First-principles data

crystal & case & functional & remark & quadrupole coupling C_Q of ¹⁷O [MHz] & field-gradient asymmetry η \\
\hline
low-density a-InGaZnO$_4$ (ρ = 5.24 g/cm³) & O atom (bonded to 1 In, 1 Ga and 2 Zn; 2.87 Å from the defect) at an O vacancy (charge +2; the missing O was bonded to 2 In and 2 Zn; nearest metals In at 2.4 Å, Zn at 2.4 Å, Zn at 2.5 Å, In at 2.7 Å and Ga at 3.4 Å) & r2SCAN meta-GGA & such values missed their lab check; a learned potential made the glass & 3.00 & 0.08 \\